Compound & Space group & Method & Energy of formation [eV per atom] \\
\hline
Sr₂₁Co₁₄O₄₃ & P-1, triclinic & r²SCAN+U & -2.26 \\
CoGe4 & I4/mmm & r2SCAN & 0.10 \\
La₂Ni₄GeP₃ & P-4m2, tetragonal & r2SCAN & -0.98 \\
Sr₂MgZn₃Ge₄ & P-4m2, tetragonal & r2SCAN & -0.45 \\
C₇H₆N₄S₃ & P2₁, monoclinic & r²SCAN+rVV10 & 0.09 \\
La₄AsSe₃ & Cmmm, orthorhombic & r²SCAN+rVV10 & -2.20 \\
HfTaIr₂ & P4/mmm, tetragonal & r2SCAN & -0.76 \\
RuZnSn₄ & I4/mcm, tetragonal & r2SCAN & -0.08 \\
CsAgPaSe₃ & Cmcm, orthorhombic & r²SCAN+rVV10 & -1.36 \\
MgZr2Zn2 & Cmmm & r2SCAN & -0.21 \\
Nb₃MoRu & Cmcm, orthorhombic & r2SCAN & -0.25 \\
K₂Pt(H₂O₂)(CN)₄ & C2/c, monoclinic & r2SCAN & -0.34 \\